a-InGaZnO4 cooled at a rate of 3 × 10¹² K/s, O atom (neighbours Ga at 1.83 Å (which has 4 O), Ga at 1.87 Å (5 O), In at 2.22 Å (5 O); 3.32 Å from the defect) at an O vacancy (charge 0; the missing O was bonded to 2 In and 1 Zn; nearest metals In at 1.8 Å, In at 1.9 Å, Zn at 2.0 Å, Ga at 3.0 Å and Zn at 3.4 Å) | LAK on r2SCAN geometries (remark: such values missed their lab check; a learned potential made the glass) | oxygen-17 quadrupolar coupling C_Q 4.66 MHz | EFG tensor asymmetry 0.77